First-principles data

formula  symmetry  functional  result
ordered Hg0.25Zn0.75SiAs2  P-4, no. 81  r2SCANh  theoretical band gap 1.8 eV
beryllium palladium selenide (BePdSe2)  P4_2/mmc, no. 131  r²SCAN  total magnetic moment per atom 0.0 μ_B/atom
V6Mg4N12Te  I-43m, no. 217  first-order quasi-harmonic phonons in HSE06 (with r2SCAN's k-mesh correction)  mean atomic volume at 300 K from the HSE06 hybrid functional with lattice vibrations included 15.51 Å3/atom; HSE06 share of the thermal expansion from γ > 0 modes offset by γ < 0 modes at 300 K 20 %; linear thermal expansion coefficient along the a axis at 300 K (HSE06) 3.2 ppm/K; b-axis CTE (HSE06, 300 K) 3.2 ppm/K; thermal expansion coefficient along the c axis at 300 K (HSE06) 3.2 ppm/K; CLTE in the direction of lowest expansion (HSE06, 300 K) 3.2 ppm/K
Li2Nb5Pd intermetallic  P4mm, no. 99  r²SCAN  total magnetic moment per atom 0.0 μ_B/atom
indium niobium chloride (InNbCl3)  R-3, no. 148  r2SCAN+rVV10  G-modulus 9 GPa; Young's modulus 23 GPa
KHTe  Pbca, no. 61  HSE06+D3  total magnetic moment per atom 0.0 μ_B/atom
ordered Mg0.25Hg0.5Zn0.25Se(102)  I-42m, no. 121  r²SCAN  surface energy γ 0.3 J/m^2
BaBeC2N4  Pnma, no. 62  r2SCAN+rVV10  enthalpy of formation -0.8 eV atom⁻¹